Simulation summary

VReO6 (space group R3, rhombohedral) by r2SCAN+rVV10 -> magnetic moment 0.0 Bohr magnetons per atom
Cs2MgHgF6 (space group Fm-3m, cubic) by hybrid DFT (HSE06) -> mean atomic volume 17 Å³/atom
CsTlHgF6 (space group P312, trigonal) by r2SCAN+rVV10 -> computed band gap 2.9 eV
TlLuTe2 (space group P63/mmc) by r2SCAN+rVV10 -> mass density 7.93 g/cm³, energy relative to competing phases 5 meV per atom, energy of cohesion 4.11 eV per atom [experiment: TlLuTe2 (α-NaFeO2 type, R-3m): density = 7.73 g/cm³ (X-ray density)]
K2CuAs (space group Cmcm) by DFT (PBE) -> mean atomic volume 29 Å³/atom
Na4Co2Ge3O10 (space group C2/m, monoclinic) by r2SCAN+U -> largest local moment 2.60 μB, magnetization 0.00 T, energy advantage of parallel spin alignment over the best alternative arrangement -1 meV per magnetic atom
Eu2HfO5 (space group Cc, monoclinic) by DFT (r2SCAN) -> computed lowest direct bandgap 0.51 eV
GdCu2Br5 (space group I4/m, tetragonal) by r2SCAN+rVV10 -> magnetic moment 0.0 Bohr magnetons per atom
Mn2Hg15O3 (space group C2/m) by DFT (r2SCAN) -> magnetic moment 0.0 Bohr magnetons per atom
GdAl3O6 (space group P63/m, hexagonal) by DFT (PBE) -> mean atomic volume 11 Å³/atom
wolframite-type MgMoO4 (space group P2/c) by r2SCAN+U -> ΔEf -2.4 eV per atom [experiment: MgMoO4 (C2/m): formation enthalpy = -329.9 kcal/mol (298 K)]
RbTlS (space group C2/m) by Slack's formula on PBEsol's elastic constants -> Slack-model lattice thermal conductivity κL at room temperature 0.9 W/(m·K)
WOCl3 (space group Immm, orthorhombic) by r2SCAN+rVV10 -> magnetic moment 0.0 Bohr magnetons per atom
ThMn2P2 (space group I4/mmm, tetragonal), without spin polarization by DFT (r2SCAN) -> mean atomic volume 15 Å³/atom
NbI2Br3 (space group C2/m, monoclinic) by hybrid DFT (HSE06) -> computed lowest direct bandgap 1.93 eV
Ba3Co2H12 (space group P-3m1, trigonal) by DFT (PBE) -> ΔEf -0.4 eV per atom
Pt3Au (space group Pm-3m, cubic) by DFT (r2SCAN) -> magnetic moment 0.0 Bohr magnetons per atom
NaScF4 (space group I41/a) by hybrid DFT (HSE06) -> computed band gap 8.7 eV
Cr8O21 (space group P1), element: Li by the filling of voids (a learned potential's choice of filling) -> incorporated Li content x (atoms/f.u.) 1
K2SnO2F2 (space group I4/mmm, tetragonal) by hybrid DFT (HSE06) -> computed band gap 3.0 eV
RbCdBrCl2 (space group Cmmm, orthorhombic) by hybrid DFT (HSE06) -> computed lowest direct bandgap 2.98 eV
In2TiBr6 (space group R-3, rhombohedral) by hybrid DFT (HSE06) -> computed lowest direct bandgap 1.87 eV
Ni3Sn-type La3Al (space group P63/mmc, hexagonal) by DFT (r2SCAN) -> mass density 5.95 g/cm³, energy of cohesion 4.11 eV per atom, density of states at the Fermi level 1.15 per eV per atom [experiment: density = 5.971 g/cm³ (hexagonal, X-ray density)]
LaCuGe (space group P63/mmc, hexagonal) by DFT (r2SCAN) -> mass density 6.91 g/cm³, energy of cohesion 4.65 eV per atom, density of states at the Fermi level 0.19 per eV per atom